First-principles data

Task: estimate the r2SCAN+U result for RaCuOsO₅ (space group C2/c, no. 15).
Answer: average Ra Bader charge 1.70 e, average Cu Bader charge 0.90 e, average Os Bader charge 2.68 e and average O Bader charge -1.06 e

Q: What does r2SCAN meta-GGA give for CsSnSbF6 (space group P3)?
A: The EFG tensor eigenvalue Vzz for Cs is 3.69 ×10²¹ V/m², the EFG asymmetry parameter η at the Cs site is 0.00, the absolute value of the nuclear quadrupole coupling constant of cesium is 0.306 MHz, the highest pure quadrupole resonance frequency of cesium is 0.066 MHz, the EFG tensor eigenvalue Vzz for Sn is -25.2 ×10²¹ V/m² and the EFG asymmetry parameter η at the Sn site is 0.00.

Q: What does r2SCAN meta-GGA give for HfRhPt (space group P6₃/mmc, no. 194)?
A: The nearest-neighbour bond length d(Hf–Rh) is 2.61 angstrom and the NN Pt–Pt separation is 2.75 angstrom.

Task: estimate the r2SCAN meta-GGA result for La₄Pd₁₂Zn (space group Im-3m, no. 229).
Answer: intraband plasma frequency 3.03 eV, rms electron group velocity at EF 6.61 ×10⁵ m/s and interconnect figure of merit ρλ 38.4 ×10⁻¹⁶ Ω m²

Q: What does r2SCAN+U give for InVSbO₆ (space group C2/c, no. 15)?
A: The B/G is 2.14, the speed of sound (longitudinal) is 6.76 km s⁻¹, the transverse sound velocity is 3.62 km s⁻¹, the mean acoustic wave velocity is 4.05 km s⁻¹, the Debye temperature θD is 533 K and the minimum lattice thermal conductivity κ_min is 1.5 W/m-K.

Task: estimate the r2SCAN+rVV10 result for manganese phosphorus triselenide (space group C2/m, no. 12).
Answer: Mn 3d electron count per atom (filled states) 5.3, centre of gravity of the occupied Mn 3d states with respect to the top of the valence band -2.92 eV, P 3p electron count per atom (filled states) 3.0, Se 4p electron count per atom (filled states) 4.5 and centre of gravity of the occupied Se 4p states with respect to the top of the valence band -2.97 eV

Task: estimate the r2SCAN+rVV10 result for KHgBrF₂ (space group P2₁/m, no. 11).
Answer: electron effective mass me* at 6° from a 0.39 m_e, effective electron mass in the b direction 0.64 m_e and electron effective mass at 6° from the normal to the ab plane 0.90 m_e

Task: estimate the r2SCAN meta-GGA result for Bi2Cu(SeO3)4 (space group P21/c).
Answer: pressure derivative of the band gap 8.8 meV/GPa, calculated change in band gap per unit volumetric strain -0.33 eV, calculated volume deformation potential of the minimum direct band gap -2.63 eV, normalized volume derivative of the magnetic moment, (V/M)(dM/dV) 0.00 and bulk modulus under hydrostatic loading 37.9 GPa

Q: What does r2SCAN meta-GGA give for CsPbF₅ (space group Imma, no. 74)?
A: The effective electron mass in the a direction is 0.77 m_e, the electron effective mass along c is 1.1 m_e and the effective electron mass in the b direction is 1.2 m_e.

Task: estimate the r2SCAN+U result for Sr3Co2TaO9 (space group C2).
Answer: EFG tensor eigenvalue Vzz for Co 10.5 ×10²¹ V/m², EFG asymmetry parameter η at the Co site 0.20, absolute value of the nuclear quadrupole coupling constant of cobalt 107 MHz, highest pure quadrupole resonance frequency of cobalt 22.9 MHz, EFG tensor eigenvalue Vzz for Ta -3.07 ×10²¹ V/m² and EFG asymmetry parameter η at the Ta site 0.87

Q: What does r2SCAN meta-GGA give for Zr2Nb2Ru (space group I4/mmm)?
A: The ρλ along the worst axis is 28.7 ×10⁻¹⁶ Ω m².

Task: estimate the r2SCAN+rVV10 shifted to the HSE06 gap result for LaSb₃S₆ (space group P2₁/m, no. 11).
Answer: long-wavelength refractive index 2.98, ion-clamped dielectric constant 8.91, n(589 nm) 3.43, birefringence Δn at long wavelengths 0.308, 589 nm birefringence 0.509 and photon energy at which the direct absorption coefficient reaches 1 μm⁻¹ 1.98 eV

Task: estimate the r2SCAN+rVV10 shifted to the HSE06 gap result for KAg₂SbS₄ (space group I-42m, no. 121).
Answer: long-wavelength refractive index 2.44, ion-clamped dielectric constant 5.95, n(589 nm) 2.71, birefringence Δn at long wavelengths 0.222, 589 nm birefringence 0.300 and photon energy at which the direct absorption coefficient reaches 1 μm⁻¹ 2.48 eV

Q: What does r2SCAN meta-GGA give for Sr2PdSn2 (space group C2/m)?
A: The Fermi-level density of states g(EF) in the presence of SOC is 0.48 per eV per atom.

Q: What does r2SCAN+rVV10 give for Cr(O₂)F₄ (space group P-1, no. 2)?
A: The formation energy relative to the convex hull is 63 meV atom⁻¹, the crystal binding energy relative to isolated atoms is 3.77 eV per atom and the mass per unit volume is 2.92 g/cm3.

Task: estimate the r2SCAN meta-GGA result for SrNb₂O₃(PO₄)₂ (space group R-3m, no. 166).
Answer: elastic shear modulus 55.9 GPa, E 140 GPa, negative ratio of transverse to axial strain 0.25, mass per unit volume 3.81 g/cm3, bulk modulus under hydrostatic loading 87.4 GPa and universal anisotropic index 0.90